- ScNbO₃ in Imm2: r2SCAN meta-GGA formation energy per atom -3.17 eV per atom
- Si(NH3)H4 in R3m: r²SCAN+rVV10 formation energy per atom -0.15 eV per atom
- CuMnF₆ in Imma: r2SCAN meta-GGA formation energy per atom -2.31 eV per atom
- Ti2NiOsP2 in Pmc21: r2SCAN meta-GGA formation energy per atom -1.04 eV per atom
- Pb₂Bi₄Sb₂Te₁₁ in R3̄m: r2SCAN meta-GGA formation energy per atom -0.28 eV per atom
- Lu₃Ni in Cmcm: DFT (PBE) formation energy per atom -0.23 eV per atom
- TmCo₂ScO₆ in Pmc2₁: DFT (PBE) formation energy per atom -2.27 eV per atom
- Sc₂MnRh₅B₂ in P4/mbm: DFT (PBE) formation energy per atom -0.75 eV per atom
- CeBeSi in P6₃/mmc: DFT (PBE) formation energy per atom -0.54 eV per atom
- GdPt₃Ga₆ in P6̄m2: r2SCAN meta-GGA formation energy per atom -0.64 eV per atom
- 9R-barium ruthenate in R3̄m: r2SCAN meta-GGA formation energy per atom -2.04 eV per atom
- MnNi2P2 in I4/mmm: r²SCAN+rVV10 formation energy per atom -0.47 eV per atom
- Ca₂FeZrO₆ in P2₁/c: r²SCAN+U formation energy per atom -2.91 eV per atom
- Na₂CoO₃ in Cmc2₁: r²SCAN+U formation energy per atom -1.38 eV per atom
- V6FeP in I4/mmm: r2SCAN meta-GGA formation energy per atom -0.30 eV per atom
- La2Co6Ni11C3 in R-3m: r2SCAN meta-GGA formation energy per atom 0.01 eV per atom